{"compound": "monoclinic GeSi2O6", "space_group": "C2", "system": "[010] axis strained uniaxially by +1%", "method": "HSE06@PBE", "computed band-gap energy [eV]": 6.48}
{"compound": "monoclinic Al6P3As2Sb", "space_group": "C2", "system": "shear strain of +3.6% between the [010] and [001] directions", "method": "HSE06@PBE", "computed band-gap energy [eV]": 1.47}